monolayer MoSe2, etch step ClF3(g) → ClF2 (near the surface, with no covalent bond to it) + F (on 1 Se), where the ClF2 is held as an anion (ClF3 breaking its Cl-F bond), periodic slab with a lateral area of 1.51 nm² by r2SCAN+rVV10 -> scissile F–Cl bond length in the transition structure 1.82 angstrom